{"compound": "O vacancy near the amorphous SiO₂/amorphous InGaZnO₄ interface", "system": "6.4 Å into the amorphous InGaZnO4 from interface 1, total charge 0, reaction: the O vacancy + H2 → 2 H on its cations", "method": "DFT-HSE06", "remark": "one path at one site in one model; the reactants have a lower arrangement; not checked against measurements", "initial-state energy on the reaction path, measured from the bare neutral site and isolated H₂ [eV]": 1.38}